Simulation summary

MACE-MPA-0 (machine-learned potential) gives the (110) surface of Ti3Fe2Pd (P4/mmm) (10.1 Å film) a γ_surf of 2.04 J m⁻².
GGA-PBEsol gives the (010) face of monoclinic Sr₂SnO₂S₂ (C2/m, no. 12) (5.7 Å film) a γ_surf of 0.84 J m⁻².
GGA-PBEsol gives the (101̄1) face of μ-W₆Fe₇ (12.0 Å film) a γ_surf of 3.78 J m⁻².
PET-OMat-S (machine-learned potential) predicts that the (110) face of tetragonal YScAgCu (P4mm, no. 99) (9.5 Å film) has a γ_surf of 0.92 J m⁻².
BEEF-vdW predicts that the (010) face of monoclinic Ni₂AuAgSn₄ (C2/m, no. 12) (8.2 Å film) (remark: doubtful: it includes the strain energy of another functional's geometry) has a γ_surf of 0.85 J m⁻².
r2SCAN meta-GGA gives the (110) surface of In2SbSe (P4/mmm) (11.9 Å film) a γ_surf of 0.27 J m⁻².
HSE06 hybrid DFT gives the (101) face of tetragonal La₂BiTe (I4₁/amd, no. 141) (11.6 Å film) (remark: doubtful: it includes the strain energy of another functional's geometry) a γ_surf of 0.72 J m⁻².
EAM (force field) gives the (110) surface of Ag2CuAl4 (Imm2) (11.3 Å film) a γ_surf of 1.03 J m⁻².